First-principles data

Compound  Space group  System  Method  Shear modulus [GPa]  Young's modulus [GPa]  observed
η-AuSn$_4$  #68  -  r2SCAN meta-GGA  16  45  AuSn4 (orthorhombic, Aea2): Young's modulus = 71 GPa
Sc$_2$RuSn  #216  -  r2SCAN meta-GGA  45  120  -
La$_3$BiS$_6$  #31  -  r2SCAN meta-GGA  29  77  -
Be4Ge3O10  Pmn21  -  r2SCAN meta-GGA  148  366  -
ordered Sn$_{0.5}$Ge$_{0.5}$Te  #160  -  r²SCAN+rVV10  18  43  -
PbCdSiS4  Pnma  -  r²SCAN+rVV10  14  37  -
ZrTi$_5$N$_6$  #12  -  r2SCAN meta-GGA  184  453  -
gold monosulfide  #66  -  r2SCAN meta-GGA  6  16  -
Zr$_2$O$_3$S  #54  -  r2SCAN meta-GGA  92  237  -
LiBe2BO4  Pmn21  -  r2SCAN meta-GGA  141  342  -
HfSnO$_4$  #15  -  r2SCAN meta-GGA  90  237  -
boron fluoride oxide  #29  -  r2SCAN meta-GGA  36  81  -
La$_2$YSi$_6$N$_{11}$  #100  -  r2SCAN meta-GGA  103  254  -
K2GaAlSn4  Cc  -  r2SCAN meta-GGA  30  71  -
Y2HfS5  Pnma  -  r²SCAN+rVV10  52  131  -
La3Cu2GaO9  P-3c1  -  r²SCAN+U  76  199  -
spinel magnesium cobaltite  -  -  r2SCAN meta-GGA  84  222  -
Th$_4$OsCSb$_2$  #164  -  r2SCAN meta-GGA  41  108  -
LuCu$_6$Ta$_7$O$_{22}$  #5  -  r2SCAN meta-GGA  86  226  -
AcBi$_2$  #64  -  r²SCAN+rVV10  22  58  -
CaCo$_2$O$_4$  #174  non-spin-polarized  r2SCAN meta-GGA  115  293  -
DyGaI$_3$Br  #14  -  r²SCAN+rVV10  5  13  -
Mg$_3$Al$_2$N$_4$  #15  -  r²SCAN+rVV10  91  225  -
monoclinic GaAlO3  C2/m  -  r2SCAN meta-GGA  96  246  -
Tm$_5$S$_7$  #12  -  r²SCAN+rVV10  42  103  -
Rb$_2$Sn$_2$O$_3$  #199  -  r2SCAN meta-GGA  16  40  -
TaV3O10  P1  -  r²SCAN+U  69  174  -
Sm$_7$ScMo$_6$O$_{30}$  #148  -  r²SCAN+U  64  166  -
Y4Cr2NbSbO14  C2  -  r²SCAN+U  105  266  -
LaTcO$_5$  #141  -  r2SCAN meta-GGA  13  33  -
VO(SO4)  C2  -  r²SCAN+U  52  117  -
RuRhAl5Si  P-6m2  -  r2SCAN meta-GGA  54  146  -